Simulation summary

## amorphous Ga-Zn oxide (Ga:Zn = 2:1), Ga atom (bonded to 5 O at 1.90 to 2.10 Å), defect-free, quenched sample 6
HSE06 on r²SCAN geometries results
remark: such values missed their lab check; a learned potential made the glass
C_Q (e²qQ/h) of ⁷¹Ga: -6.8 MHz

## amorphous In-Ga-Zn oxide (In:Ga:Zn = 1:4:1), Ga atom (bonded to 4 O; 3.97 Å from the defect) at interstitial H (charge -1; as a hydroxyl; nearest metals Ga at 2.5 Å, Zn at 2.7 Å, In at 2.7 Å, Ga at 3.0 Å and In at 3.0 Å)
HSE06 on r²SCAN geometries results
remark: such values missed their lab check; a learned potential made the glass; it may ionize in a larger cell; metals trap two of the electrons, and in HSE06 such forms are almost never as stable as charge +1; includes a lasting rearrangement of the glass; the sign means little, as η is near 1
C_Q (e²qQ/h) of ⁷¹Ga: 21.1 MHz

## amorphous indium-gallium oxide (2:1 In:Ga), Ga atom (with a share of the trapped electrons; neighbours O at 1.83, 1.88 and 1.90 Å; nearest metal In at 2.95 Å; 2.68 Å from the defect) at an O vacancy holding one H (charge -1; as H on metal; the missing O was bonded to 4 In; nearest metals In at 2.1 Å, In at 2.2 Å, In at 2.3 Å, In at 2.4 Å and Ga at 2.7 Å)
HSE06 on r²SCAN geometries results
remark: such values missed their lab check; a learned potential made the glass; it may ionize in a larger cell; metals trap two of the electrons, and in HSE06 such forms are almost never as stable as charge +1
C_Q (e²qQ/h) of ⁷¹Ga: 18.3 MHz
electric field gradient asymmetry parameter: 0.10

## amorphous Ga2O3, Ga atom (bonded to 5 O; 2.89 Å from the defect) at interstitial H (charge +1; as a hydroxyl; nearest metals Ga at 2.5 Å, Ga at 2.5 Å, Ga at 2.8 Å, Ga at 2.9 Å and Ga at 3.2 Å)
LAK on r²SCAN geometries results
remark: such values missed their lab check; a learned potential made the glass; includes a lasting rearrangement of the glass
C_Q (e²qQ/h) of ⁷¹Ga: 17.1 MHz